Computed values

We ran scalar-relativistic CCSD(T) on an isolated I⁰–Ir⁰ atom pair (lowest electronic state found, head-on collision, by centre-of-mass energy) (remark: not checked against measurements; lacks spin-orbit coupling, which matters here) and found that its apsis of the collision at 1 eV is 1.966 Å, its apsis of the collision at 3 eV is 1.889 Å, its apsis of the collision at 10 eV is 1.732 Å, its apsis of the collision at 30 eV is 1.531 Å and its apsis of the collision at 100 eV is 1.273 Å.

When an isolated La⁰–Bi⁰ atom pair (lowest electronic state found, head-on collision, by centre-of-mass energy) is calculated with scalar-relativistic r²SCAN (remark: not checked against measurements), the apsis of the collision at 300 eV is 1.065 Å, the apsis of the collision at 1000 eV is 0.795 Å and the apsis of the collision at 3000 eV is 0.584 Å.